We ran r2SCAN+rVV10 on NaSr3Sb2H (Immm) and found that its effective mass of electrons is 0.75 m_e.
When BaCaAg2As2 (P-3m1) is calculated with r2SCAN+rVV10, the effective mass of electrons is 0.34 m_e.
We ran r2SCAN+U on CuFe(PO4)2 (P21/m) and found that its effective mass of electrons is 1.10 m_e.
When Ba2SiSe2S2 (P21/m) is calculated with r2SCAN+rVV10, the effective mass of electrons is 0.64 m_e.
We ran r2SCAN+rVV10 on C10H4F2O2S (Pnma) and found that its effective mass of electrons is 3.80 m_e.
We ran DFT (r2SCAN) on K4CaZn3F12 (Im-3m) and found that its effective mass of electrons is 0.53 m_e.
We ran DFT (r2SCAN) on Ce6ZnSi2S14 (P3) and found that its effective mass of electrons is 15.00 m_e.
We ran r2SCAN+rVV10 on K2AcSbTe4 (P2/m) and found that its effective mass of electrons is 0.28 m_e.
We ran r2SCAN+U on Sr3Fe2IrO9 (P-3m1) and found that its effective mass of electrons is 1.50 m_e.
When CaMnF6 (Fm-3m) is calculated with r2SCAN+U, the effective mass of electrons is 3.80 m_e.
We ran DFT (r2SCAN) on RbAu(N3)4 (C2/c) and found that its effective mass of electrons is 4.50 m_e.
When Y3Ag3SnS8 (R-3m) is calculated with DFT (r2SCAN), the effective mass of electrons is 0.45 m_e.